Computed values

Compound; Space group; System; Theory; Remark; Result
FeCoNi; Amm2; +3% biaxial strain in the (001) plane; GGA-PBEsol; doubtful; energy relative to the unstrained cell 17.87 meV/atom
ordered Hf₀.₅Zr₀.₅N; P4/nmm; biaxial ε∥ = -2.4%, (110) plane; PET-MAD-S 1.6 (machine-learned potential); -; "energy relative to the unstrained cell 25.80 meV/atom; mean in-plane stress, positive in tension -15.49 GPa"